4H-SiC (P63mc, #186), zirconium replacing silicon, 4H structure, k site of the Si sublattice, charge state 0, n_def = 1e20 cm⁻³ by r2SCAN + T-matrix and Boltzmann transport (remark: this method missed its lab check) -> average phonon-defect scattering rate at 2 THz due to force-constant changes only 0.33 ns⁻¹, average phonon-defect scattering rate at 3 THz due to force-constant changes only 1.9 ns⁻¹, average phonon-defect scattering rate at 4 THz due to force-constant changes only 7.7 ns⁻¹, average phonon-defect scattering rate at 6 THz due to force-constant changes only 120 ns⁻¹, average phonon-defect scattering rate at 8 THz due to force-constant changes only 140 ns⁻¹, average phonon-defect scattering rate at 12 THz due to force-constant changes only 39 ns⁻¹